DFT results

Ga₄Hf₁₂Y₆N₉ (No. 12) / GGA-PBEsol / elastic shear modulus: 103 GPa / Young modulus: 253 GPa
SnCd₄Zr₅B₈ (No. 160) / GGA-PBEsol / elastic shear modulus: 87 GPa / Young modulus: 216 GPa
GdLa₃O₄Cl₄ (No. 25) / r²SCAN / elastic shear modulus: 37 GPa / Young modulus: 95 GPa
OsMn₅N₂ (No. 65) / r²SCAN / elastic shear modulus: 94 GPa / Young modulus: 232 GPa
CuCo₂₀Ca₂B₆ (No. 225) / r²SCAN / elastic shear modulus: 70 GPa / Young modulus: 186 GPa
K₄Mo₂O₆S₂·3H₂O (No. 15) / r²SCAN / elastic shear modulus: 9 GPa / Young modulus: 24 GPa
ZrHf₂ScC₂N₂ (No. 166) / r²SCAN / elastic shear modulus: 188 GPa / Young modulus: 447 GPa
Zr₂Sc₄CsN₇ (No. 166) / r²SCAN / elastic shear modulus: 106 GPa / Young modulus: 263 GPa
CaSb₂O₄ (No. 135) / r²SCAN / elastic shear modulus: 14.6 GPa / Young modulus: 39.1 GPa
Ir₂Si (No. 62) / r²SCAN / elastic shear modulus: 118 GPa / Young modulus: 314 GPa
PaBO₄ (No. 141) / r²SCAN / elastic shear modulus: 83 GPa / Young modulus: 221 GPa
aluminium monotelluride (AlTe) (No. 194) / r²SCAN / elastic shear modulus: 12 GPa / Young modulus: 29 GPa
V₇Nb₇MgAsO₃₂ (No. 1) / r2SCAN+U / elastic shear modulus: 102 GPa / Young modulus: 266 GPa
Ti2Mo6Al (P-3m1) / r²SCAN / elastic shear modulus: 60 GPa / Young modulus: 164 GPa
Ba₃Sb₂O₈ (No. 166) / r²SCAN / elastic shear modulus: 30 GPa / Young modulus: 79 GPa
CdIn2GeP4 (I-4) / r2SCAN+rVV10 / elastic shear modulus: 36 GPa / Young modulus: 92 GPa
Mo₁₃Sb₂ (No. 139) / r²SCAN / elastic shear modulus: 65 GPa / Young modulus: 167 GPa
alpha-lithium metaaluminate / GGA-PBEsol / elastic shear modulus: 108 GPa / Young modulus: 260 GPa
Sn₂Ir (No. 225) / r²SCAN / elastic shear modulus: 36 GPa / Young modulus: 99 GPa
SnGeO₄ (No. 65) / r²SCAN / elastic shear modulus: 118 GPa / Young modulus: 302 GPa
Hf₅Mg₂O₁₂ (No. 2) / r²SCAN / elastic shear modulus: 80 GPa / Young modulus: 210 GPa
InAl4N5 (P21) / r²SCAN / elastic shear modulus: 115 GPa / Young modulus: 288 GPa
CuLa₃SiSe₇ (No. 173) / r2SCAN+rVV10 / elastic shear modulus: 31 GPa / Young modulus: 80 GPa
pyroxene-type GaBiO₃ / r²SCAN / elastic shear modulus: 44 GPa / Young modulus: 114 GPa
Zr₂ThLi₆N₆ (No. 162) / r²SCAN / elastic shear modulus: 94 GPa / Young modulus: 229 GPa
Zn2Ta3O5N3 (Cmc21) / GGA-PBEsol / elastic shear modulus: 70 GPa / Young modulus: 181 GPa
Sc₆K₂Te₉ (No. 162) / r2SCAN+rVV10 / elastic shear modulus: 21 GPa / Young modulus: 53 GPa
Ac₂SiO₄Te (No. 57) / r2SCAN+rVV10 / elastic shear modulus: 47 GPa / Young modulus: 122 GPa
CdSb2O6 (P321) / r²SCAN / elastic shear modulus: 65 GPa / Young modulus: 171 GPa
Hf₃Ge₂As₄ (No. 62) / r2SCAN+rVV10 / elastic shear modulus: 85 GPa / Young modulus: 207 GPa
ReW₂VZr₂O₁₆ (No. 2) / r2SCAN+rVV10 / elastic shear modulus: 51 GPa / Young modulus: 133 GPa
YNi6Si6 (P-4b2) / r²SCAN / elastic shear modulus: 88 GPa / Young modulus: 227 GPa